Computed values

Calculations on HfCo₈ (I4/mmm, tetragonal) with DFT-r2SCAN yield a magnetization M of 1.40 μB/atom.
With DFT-r2SCAN, we obtain for Mg₃Zr₁₂N₁₆ (Im3̄m, cubic) a magnetization M of 0.00 μB/atom.
With DFT-PBEsol, we obtain for TiRe2Al (Fm-3m) a magnetization M of 0.00 μB/atom.
With DFT-r2SCAN, we obtain for Nb9Ge2Sb (P-3c1) a magnetization M of 0.00 μB/atom.
With DFT-HSE06, we obtain for MgHfTeO₆ (P312, trigonal) a magnetization M of 0.00 μB/atom.
With r2SCAN+rVV10, we obtain for Be₃PtTe₄ (P4₂/mmc, tetragonal) a magnetization M of 0.00 μB/atom.
Calculations on Li₁₉Cu₂Zn₃Si₈ (P4̄, tetragonal) with DFT-PBEsol yield a magnetization M of 0.00 μB/atom.
Calculations on SrTiO₃ (R3̄c, rhombohedral) with HSEsol yield a magnetization M of 0.00 μB/atom.
With r2SCAN+D4, we obtain for GaSiSe (P3̄m1, trigonal) a magnetization M of 0.00 μB/atom.
With HSEsol, we obtain for Nd₂Zr₃O₉ (P1̄, triclinic) (remark: 4f moments left out) a magnetization M of 0.00 μB/atom.
Calculations on RaGeAs₂ (I4̄2d, tetragonal) with HSE06+D3 yield a magnetization M of 0.00 μB/atom.
With DFT-r2SCAN, we obtain for Mo₃Si₂ (P4/mbm, tetragonal) a magnetization M of 0.00 μB/atom.